Computed values

| formula | symmetry | system | theory | remark | result |
|---|---|---|---|---|---|
| c-boron nitride | - | point defect C_i, net charge: -1, unpaired electrons: 1, free-carrier scattering omitted | HSE06 (partly with r2SCAN force constants) + T-matrix and Boltzmann transport | the same calculation in r2SCAN missed its lab check on dopants that give free carriers; the defect's scattering is probably a little low; leaves out scattering by the defect's spin or reorientation; from a small supercell, whose images affect the defect strongly | threshold defect concentration (lowering the lattice thermal conductivity at 300 K by 10%) 4.9e+18 cm⁻³; threshold defect concentration (lowering the lattice thermal conductivity at 300 K by 50%) 8e+19 cm⁻³ |
| ZnInGaO4 | R3m | Ce on Zn's site, ordered model, charge +2, no free-carrier scattering, averaged over directions | r2SCAN + T-matrix and Boltzmann transport | this method missed its lab check on dopants that give free carriers; the defect's scattering is probably a little low; the real, disordered material conducts heat much less well | threshold defect concentration (lowering the lattice thermal conductivity at 300 K by 10%) 7.3e+18 cm⁻³; threshold defect concentration (lowering the lattice thermal conductivity at 300 K by 50%) 1.7e+20 cm⁻³ |
| zinc-blende boron monophosphide | F-43m, No. 216 | point defect Na_B, +1 charge state, 1 unpaired spin, Na displaced from the lattice site on relaxation, without phonon-carrier scattering | r2SCAN + T-matrix and Boltzmann transport | this method missed its lab check on dopants that give free carriers; leaves out scattering by the defect's spin or reorientation; rough, as its spin state depends on the k-points; rough, as an atom is too loosely held to be harmonic; its structure depends on the supercell's size | threshold defect concentration (lowering the lattice thermal conductivity at 300 K by 10%) 1.3e+18 cm⁻³; threshold defect concentration (lowering the lattice thermal conductivity at 300 K by 50%) 2.6e+19 cm⁻³ |
| bixbyite diindium trioxide | Ia-3, No. 206 | point defect N_O, -1 charge state, excluding phonon scattering by free carriers | PBEsol (partly with r2SCAN force constants) + T-matrix and Boltzmann transport | the same calculation in r2SCAN missed its lab check on dopants that give free carriers; the defect's scattering is probably a little low | threshold defect concentration (lowering the lattice thermal conductivity at 300 K by 10%) 7.7e+20 cm⁻³ |
| ZB gallium monoarsenide | - | point defect Ta_i, defect charge +2, spin moment 3 μ_B, phonon-electron scattering not included | r2SCAN + T-matrix and Boltzmann transport | this method missed its lab check on dopants that give free carriers; the defect's scattering is probably a little low; leaves out scattering by the defect's spin or reorientation | threshold defect concentration (lowering the lattice thermal conductivity at 300 K by 10%) 7.3e+18 cm⁻³; threshold defect concentration (lowering the lattice thermal conductivity at 300 K by 50%) 9.6e+19 cm⁻³ |